Within r2SCAN+U, Ti2V2O7 (space group C2/m) is found to have a net magnetic moment of 0.00 μB/atom.
Gd2SiO5 (space group P21/c) was studied in r2SCAN (remark: the magnetic order is undecided), where its net magnetic moment equals 0.00 μB/atom.
CuZn2GaTe4 (space group I-42m) was studied in HSEsol, where its net magnetic moment equals 0.00 μB/atom.
Sr2Ca2Sb2O (space group I4/mmm) was studied in r2SCAN+rVV10, where its net magnetic moment equals 0.00 μB/atom.
lithiowodginite (LiTa3O8) was studied in r2SCANh, where its net magnetic moment equals 0.00 μB/atom.
Within r2SCAN+U, NH4Cu(HSeO3)2Cl (space group Pnma) is found to have a net magnetic moment of 0.00 μB/atom.
TlTbZnTe3 (space group Cmcm) was studied in r2SCANh (remark: 4f moments left out), where its net magnetic moment equals 0.00 μB/atom.
Ag2ZrAl (space group Fm-3m) was studied in r2SCAN, where its net magnetic moment equals 0.00 μB/atom.
Within r2SCAN, Tb2SeS (space group R-3m) (remark: 4f moments left out) is found to have a net magnetic moment of 0.00 μB/atom.
Within HSE06, SnTa2O6 (space group C2/c) is found to have a net magnetic moment of 0.00 μB/atom.
Within r2SCAN+rVV10, Ca3PbSe4 (space group Pm-3m) is found to have a net magnetic moment of 0.00 μB/atom.
Within r2SCAN+U, FeO (space group Immm) (remark: the magnetic order is undecided) is found to have a net magnetic moment of 0.00 μB/atom.
Pd3Zn10 (space group Cm) was studied in r2SCAN, where its net magnetic moment equals 0.00 μB/atom.
Within r2SCAN+rVV10, Y3Pd3Sb4 (space group I-43d) is found to have a net magnetic moment of 0.00 μB/atom.
Within r2SCAN, BaAu3Cd2 (space group Pnma) is found to have a net magnetic moment of 0.00 μB/atom.
Within r2SCAN, Sc7Ir2Te2 (space group Imm2) is found to have a net magnetic moment of 0.00 μB/atom.
Zr5CuIn3 (space group P63/mcm) was studied in PBEsol, where its net magnetic moment equals 0.00 μB/atom.
Within r2SCAN, A15 V3Ni is found to have a net magnetic moment of 0.00 μB/atom.
GeSi7 (space group P-43m) was studied in r2SCAN, where its net magnetic moment equals 0.00 μB/atom.
Within r2SCAN, LaHgPb (space group P63/mmc) is found to have a net magnetic moment of 0.00 μB/atom.
Within r2SCAN, LaIr2O6 (space group P-31m) is found to have a net magnetic moment of 0.00 μB/atom.
Cd3TeSe2 (space group Fdd2) was studied in r2SCAN+rVV10, where its net magnetic moment equals 0.00 μB/atom.
Within r2SCAN+rVV10, GeAsTe2 (space group P4/mmm) is found to have a net magnetic moment of 0.00 μB/atom.
Within r2SCAN, CuMg2InSe4 (space group I-4) is found to have a net magnetic moment of 0.00 μB/atom.
Within r2SCAN, YAu2 (space group Imma) is found to have a net magnetic moment of 0.00 μB/atom.
Within r2SCAN, BiScO4 (space group Cmmm) is found to have a net magnetic moment of 0.00 μB/atom.
Within r2SCAN, MnCoGa (space group P3m1) (remark: the magnetic order is undecided) is found to have a net magnetic moment of 0.35 μB/atom.
Within rev-vdW-DF2, MgMoN2 (space group P63/mmc) is found to have a net magnetic moment of 0.00 μB/atom.
Within PBEsol, Sc2Ni2Sn (space group P4/mbm) is found to have a net magnetic moment of 0.00 μB/atom.
Ca4TiN4 (space group P-1) was studied in HSE06+D3, where its net magnetic moment equals 0.00 μB/atom.
Within r2SCAN, Mn3Co4Ge6 (space group Cmm2) is found to have a net magnetic moment of 0.80 μB/atom.
Within r2SCAN, BaMg5Sn2 (space group Immm) is found to have a net magnetic moment of 0.00 μB/atom.